Simulation summary

Q: What does r2SCAN+D4 give for the (100) Cd2ZnS2Te surface (space group Imm2, no. 44) (slab thickness = 6.2 Å) (remark: doubtful: the cells may differ in a second way, such as a distortion that only some of them made, so their differences needn't come from the stated change)?
A: The IP is 5.6 eV.